{"formula": "InGa3AsSb3", "sg": "Pmm2", "case": "neutral As-on-Sb antisite (site 3 of 3), 32-atom cell, from the pure elements", "xc": "r2SCAN+D3(BJ)-ATM+SOC", "remark": "doubtful: it includes the strain energy of another functional's geometry", "formation energy [eV]": -0.2}
{"formula": "(111) Al1 W1 surface", "sg": "Fd-3m, No. 227", "case": "10.8-Å-thick slab", "xc": "DFT-LDA", "work function [eV]": 4.7}
{"formula": "Hf1 Pt9 Sn2", "sg": "P4/mmm, No. 123", "case": "Cu(Pt) (site 3 of 4), 1 in every 36 substituted", "xc": "BEEF-vdW", "density of states within about 0.4 eV of the Fermi level [states/eV per atom]": 0.279}
{"formula": "Cu1 Ge2 P3", "sg": "Cc, No. 9", "case": "neutral v(P) (site 1 of 3), supercell size: 36 atoms, reference: pure elements", "xc": "r2SCAN meta-GGA", "formation energy [eV]": 1.5}
{"formula": "Cu3Au-type Pt3In", "case": "Cu(In), 1 in every 8 substituted", "xc": "DFT (PBEsol)", "density of states within about 0.4 eV of the Fermi level [states/eV per atom]": 0.763}
{"formula": "ordered W1.5Mo1.5Pt", "sg": "P4mm, No. 99", "case": "Pd(Pt) (next to 4 Mo and 8 W), 1 in every 8 substituted", "xc": "DFT (PBEsol)", "substitution energy [eV]": 0.8}
{"formula": "MgSn2Sb2", "sg": "Cmc21", "case": "(010) surface, 8.6 Å film", "xc": "HSE03", "remark": "doubtful: this k-mesh is coarse for a metal", "electron affinity [eV]": 4.3}
{"formula": "Ta5As2P3", "sg": "P-6m2", "case": "S substituting for P (site 2 of 2), 1 in 9", "xc": "r2SCAN meta-GGA", "lattice constant a [Å]": 3.349, "lattice constant c [Å]": 16.84, "mean distance from the doped site to its 6 nearest neighbours [Å]": 2.532, "change in volume per atom [%]": -0.238}